Calculated properties

Task: estimate the r²SCAN+rVV10 result for amorphous tantalum bismuth titanium oxide (Bi/(Ta+Bi+Ti) = 0.34, Ti/(Ta+Bi+Ti) = 0.16) (remark: a learned potential made the glass).
Answer: mean Born charge of Bi 4.49 e, mean Born charge of O -2.61 e, mean Born charge of Ta 6.20 e and mean Born charge of Ti 5.04 e

Q: What does HSE06 give for an O monovacancy in amorphous LaSiO (atomic ratio La:Si:O = 18.2:18.2:63.6) (remark: this method missed its lab check; a learned potential made the glass; only 2 of 6 sites gave a value)?
A: The standard deviation over sites of the vertical charge transition level above the VBM, charge -1 to -2 is 0.05 eV.

Q: What does r²SCAN+rVV10 give for amorphous Hf59Ti29Y12 oxide (remark: a learned potential made the glass; this method failed its lab check; its conductivities tend to be low)?
A: The κ_AF(100 K) is 0.400 W/mK, the κ_AF(150 K) is 0.571 W/mK, the κ_AF(200 K) is 0.703 W/mK, the κ_AF(250 K) is 0.801 W/mK, the κ_AF(400 K) is 0.959 W/mK and the κ_AF(500 K) is 1.01 W/mK.

Q: What does r²SCAN+rVV10 give for amorphous IGTO (Sn:In:Ga = 72:23:5) (remark: a learned potential made the glass; this method failed its lab check; its conductivities tend to be low)?
A: The κ_AF(100 K) is 0.423 W/mK, the κ_AF(150 K) is 0.565 W/mK, the κ_AF(200 K) is 0.665 W/mK, the κ_AF(250 K) is 0.736 W/mK, the κ_AF(400 K) is 0.847 W/mK and the κ_AF(500 K) is 0.881 W/mK.

Task: estimate the r²SCAN+rVV10 result for amorphous SiCaON (36.2 at.% Si, 4.5 at.% Ca, 24.3 at.% O and 35 at.% N) (remark: a learned potential made the glass).
Answer: glass-limit thermal conductivity at 300 K from Cahill's formula 1.4 W/mK, high-temperature k_min from the Cahill model 1.9 W/mK, longitudinal elastic wave speed 8.28 km/s and transverse sound velocity 4.79 km/s

Task: estimate the r²SCAN+rVV10 result for amorphous Se-Sb-S-Ge (20 at.% Sb, 16 at.% S and 14 at.% Ge, balance Se) (remark: a learned potential made the glass).
Answer: ε_∞ 7.99 and static relative permittivity 15.3

Task: estimate the r²SCAN+rVV10 result for amorphous Si62Al31B7 oxide (remark: a learned potential made the glass).
Answer: mean Born charge of Al 2.62 e, mean Born charge of B 2.22 e, mean Born charge of O -1.62 e and mean Born charge of Si 3.17 e

Task: estimate the r²SCAN+rVV10 result for amorphous Al49Si32Hf19 oxynitride with 20% N (remark: a learned potential made the glass).
Answer: harmonic phonon specific heat at 100 K 0.169 J g⁻¹ K⁻¹, harmonic phonon specific heat at 150 K 0.277 J g⁻¹ K⁻¹, harmonic phonon specific heat at 200 K 0.372 J g⁻¹ K⁻¹, harmonic phonon specific heat at 250 K 0.450 J g⁻¹ K⁻¹, harmonic phonon specific heat at 300 K 0.512 J g⁻¹ K⁻¹ and harmonic phonon specific heat at 400 K 0.601 J g⁻¹ K⁻¹

Task: estimate the r²SCAN+rVV10 result for amorphous Hf-Ti-O (cation ratio Hf:Ti = 88:12) (remark: a learned potential made the glass; this method failed its lab check; its conductivities tend to be low).
Answer: κ_AF at 300 K 0.867 W/mK and thermal diffusivity D at T = 300 K 0.335 mm²/s

Q: What does HSE06 give for In on Si's site in amorphous Si2N2O (mean over sites) (remark: this method missed its lab check in oxides; a learned potential made the glass; only 1 of 6 sites gave a value)?
A: The vertical transition level (-1 → 0) relative to the valence band maximum is 0.45 eV, the -1 → 0 charge transition level below the conduction band bottom, atoms fixed in the relaxed structure of charge state -1 is 4.17 eV, the vertical transition level (-1 → -2) relative to the valence band maximum is 4.74 eV and the -1 → -2 charge transition level below the conduction band bottom, atoms fixed in the relaxed structure of charge state -1 is -0.51 eV.

Task: estimate the r²SCAN+rVV10 result for amorphous Se-Ge-Sb (31 at.% Ge and 14 at.% Sb, balance Se) (remark: a learned potential made the glass).
Answer: harmonic phonon specific heat at 100 K 0.216 J g⁻¹ K⁻¹, harmonic phonon specific heat at 150 K 0.254 J g⁻¹ K⁻¹, harmonic phonon specific heat at 200 K 0.272 J g⁻¹ K⁻¹, harmonic phonon specific heat at 250 K 0.282 J g⁻¹ K⁻¹, harmonic phonon specific heat at 300 K 0.287 J g⁻¹ K⁻¹ and harmonic phonon specific heat at 400 K 0.293 J g⁻¹ K⁻¹

Q: What does r²SCAN+rVV10 give for amorphous aluminum magnesium silicon oxide (Mg/(Al+Mg+Si) = 0.4, Si/(Al+Mg+Si) = 0.1) (remark: a learned potential made the glass)?
A: The specific mass is 2.97 g/cm^3.